Task: estimate the revTPSS result for LiPtF6 (#148) (remark: doubtful).
Answer: DOS near EF (about ±0.4 eV) 0.608 states/eV per atom

Task: estimate the DFT (PBE) result for Si substituting for Ga (site 1 of 2) in Ga2AlN3 (P63mc) (1 in 12).
Answer: unit-cell parameter a 3.187 angstrom, length of lattice vector c 15.53 angstrom, ⟨dNN⟩ (dopant site, 4-fold coordination) 1.790 angstrom and change in cell volume per atom -0.025 %

Q: What does PET-MAD-S 1.6 (machine-learned potential) give for a neutral missing N atom in Ga2NAs (#115) (32-atom cell, from the pure elements)?
A: The E_form is 1.44 eV.

Task: estimate the MACE-MPA-0 (machine-learned potential) result for the (11-20) facet of CoAg (#187) (5.4 Å film).
Answer: surface energy per unit area 0.93 J m-2

Q: What does PBE+D3(BJ) give for a neutral missing Sb atom in zinc-blende InSb (#216) (32-atom cell, In-rich) (remark: doubtful: it includes the strain energy of another functional's geometry)?
A: The E_form is 2.38 eV.

Task: estimate the MACE-MPA-0 (machine-learned potential) result for a neutral Se interstitial in W3MoS7Se (#156) (48-atom cell, from the pure elements) (remark: doubtful: it includes the strain energy of another functional's geometry).
Answer: E_form 3.39 eV

Task: estimate the DFT (PBE) result for a neutral P vacancy (next to 6 Ti) in TiWCP (P-6m2) (32-atom cell).
Answer: average displacement of first-nearest-neighbor atoms away from the defect site 0.033 angstrom and greatest distance moved by any host atom 0.035 angstrom

Q: What does HSE06@PBE give for the (10-10) facet of wurtzite ZnS (#186) (6.6 Å film)?
A: The computed minimum direct energy gap is 3.586 eV.
Experiment gives bulk ZnS (2H, P63mc) a band gap of 3.91 eV (2 K, gap at Gamma).

Task: estimate the DFT (PBE) result for CoFe (#65).
Answer: DOS near EF (about ±0.2 eV) 0.936 states/eV per atom, average vF 3.662 10⁵ m/s, spin polarisation near the Fermi level -64.59 % and largest local spin magnetic moment μ_spin 2.485 μ_B
When CoFe (CuZn type, Pm-3m) is measured, the ordered moment is 3 μB (for Fe, ordered state).

Q: What does DFT (PBE) give for HfZrN2 (P4/mmm) (remark: without LO-TO splitting)?
A: The highest Γ-point phonon frequency is 499 cm⁻¹.

Q: What does DFT (PBEsol) give for a (10-11) film of TiO (about 7 Å thick)?
A: The unit-cell parameter a is 4.956 angstrom, the b-axis lattice constant is 10.29 angstrom, the mean NN distance is 1.956 angstrom and the thickness between the outermost atoms is 6.402 angstrom.

Q: What does DFT (r2SCAN) give for a neutral F vacancy in Li4NF (I41/a) (24-atom cell)?
A: The cell spin magnetic moment is 1 μ_B and the largest local spin magnetic moment μ_spin is 0.047 μ_B.

Q: What does PBE+D4 give for a sheet of SbPO4 (P21/m) (2 layers)?
A: The ionization energy is 6.47 eV.

Q: What does MACE-MPA-0 (machine-learned potential) give for MoGeSi (#65) (remark: without LO-TO splitting)?
A: The highest Γ-point phonon frequency is 371 cm⁻¹.

Q: What does DFT (LDA) give for a sheet of NiPS3 (#12) (2 layers) (remark: not the ground state; doubtful)?
A: The work function Φ is 5.19 eV.

Task: estimate the PBE+D3(BJ) result for ZnCdC2O6 (R-3).
Answer: formation energy referenced to the R-3c phases of CdCO3 and ZnCO3 -0.378 meV/atom